With r2SCAN, we obtain for a Mn-on-Ag substitution (Mn_Ag) (site 2 of 4) in Ag4HgGe2S7 in Cc (substitution level 1/8) a substitution energy E_sub of -0.89 eV.
With PBEsol, we obtain for a (001)-oriented Y3Pt surface in Pnma (thickness t = 9.7 Å) an E_surf of 1.28 J m-2.